{"compound": "rock-salt TlI", "measured": "TlI (Cmcm): cohesive energy 425 kJ/mol (heats of formation); TlI (yellow rhombic, Cmcm): density 7.1 g/cm³", "method": "GGA-PBE", "ρ [g cm⁻³]": 6.07, "energy relative to competing phases [meV per atom]": -303, "energy of cohesion [eV atom⁻¹]": 2.34}
{"compound": "Nb₂V₂C₃", "space_group": "R3̄m, no. 166", "method": "r²SCAN", "ρ [g cm⁻³]": 6.86, "energy relative to competing phases [meV per atom]": 73, "energy of cohesion [eV atom⁻¹]": 7.02, "electronic DOS g(EF) [per eV per atom]": 0.37}
{"compound": "Cs₃CuF₅", "space_group": "C2/c, no. 15", "method": "r²SCAN", "ρ [g cm⁻³]": 4.55, "energy relative to competing phases [meV per atom]": 93, "energy of cohesion [eV atom⁻¹]": 3.67}
{"compound": "Ba2AgTeO6", "space_group": "I4/m", "method": "r²SCAN", "ρ [g cm⁻³]": 6.82, "energy relative to competing phases [meV per atom]": -7, "energy of cohesion [eV atom⁻¹]": 4.51}
{"compound": "NaAgF₄", "space_group": "C2/m, no. 12", "measured": "NaAgF4 (KBrF4 type, I4/mcm): density 4.23 g/cm³ (powder, X-ray density)", "method": "r²SCAN", "ρ [g cm⁻³]": 4.24, "energy relative to competing phases [meV per atom]": 18, "energy of cohesion [eV atom⁻¹]": 3.12}
{"compound": "TmPdPb", "space_group": "P-62m", "method": "GGA-PBE", "ρ [g cm⁻³]": 11.86, "energy relative to competing phases [meV per atom]": 6, "electronic DOS g(EF) [per eV per atom]": 0.34}
{"compound": "Rh3Sn", "space_group": "I4/mmm", "system": "no spin", "method": "r²SCAN", "ρ [g cm⁻³]": 11.75, "energy of cohesion [eV atom⁻¹]": 5.16, "electronic DOS g(EF) [per eV per atom]": 1.45}
{"compound": "NaMn₂SnS₆", "space_group": "C2/m, no. 12", "method": "r²SCAN", "ρ [g cm⁻³]": 3.28, "energy of cohesion [eV atom⁻¹]": 3.67}
{"compound": "LiFe₂F₆", "space_group": "P321, no. 150", "method": "r2SCAN+U", "ρ [g cm⁻³]": 3.77, "energy relative to competing phases [meV per atom]": 28}
{"compound": "NiFeBO4", "space_group": "Pnma", "method": "r²SCAN", "ρ [g cm⁻³]": 5.03, "energy relative to competing phases [meV per atom]": -13, "energy of cohesion [eV atom⁻¹]": 5.73}
{"compound": "Rb₃RhO₃", "space_group": "Cmcm, no. 63", "method": "r²SCAN", "ρ [g cm⁻³]": 4.28, "energy of cohesion [eV atom⁻¹]": 3.39}
{"compound": "TlOCl", "space_group": "R3̄m, no. 166", "method": "r2SCAN+rVV10", "ρ [g cm⁻³]": 7.53, "energy relative to competing phases [meV per atom]": -2, "energy of cohesion [eV atom⁻¹]": 3.06}
{"compound": "plumboselite (Pb₃O₂(SeO₃))", "space_group": "Cmc2₁, no. 36", "measured": "density 7.952 g/cm³ (plumboselite, orthorhombic, X-ray density)", "method": "r2SCAN+rVV10", "ρ [g cm⁻³]": 8.08, "energy relative to competing phases [meV per atom]": -19, "energy of cohesion [eV atom⁻¹]": 4.15}
{"compound": "IrTeBr", "space_group": "Pmn2₁, no. 31", "method": "r2SCAN+rVV10", "ρ [g cm⁻³]": 8.90, "energy of cohesion [eV atom⁻¹]": 4.01, "electronic DOS g(EF) [per eV per atom]": 0.012}
{"compound": "ScCoSn", "space_group": "P42/mmc", "method": "r²SCAN", "ρ [g cm⁻³]": 6.31, "energy of cohesion [eV atom⁻¹]": 4.22, "electronic DOS g(EF) [per eV per atom]": 0.687}
{"compound": "NaCrTe", "space_group": "P4/nmm", "method": "r²SCAN", "ρ [g cm⁻³]": 4.56, "energy relative to competing phases [meV per atom]": 123, "energy of cohesion [eV atom⁻¹]": 2.87}